Simulation summary

Q: What does LDA give for the (111) facet of MoO2 (space group Fm-3m, no. 225) (8.5 Å thick film)?
A: The largest single-site spin moment (m_max) is 1.673 Bohr magnetons.

Q: What does HSE06 give for a lead-on-tin substitution in Sn2NiPd9 (space group P4/mmm, no. 123) (1 of 4 replaced) (remark: doubtful)?
A: The largest single-site spin moment (m_max) is 1.492 Bohr magnetons.

Task: estimate the PBEsol result for the (110) facet of MnCs2Br6 (space group Fm-3m, no. 225) (11.2 Å thick film).
Answer: largest single-site spin moment (m_max) 2.963 Bohr magnetons

Q: What does HISS give for the (100) facet of Pt6IrFe (space group I4/mmm, no. 139) (3.9 Å thick film) (remark: doubtful: the result may have an error that comes from the set-up or the analysis)?
A: The largest single-site spin moment (m_max) is 3.686 Bohr magnetons.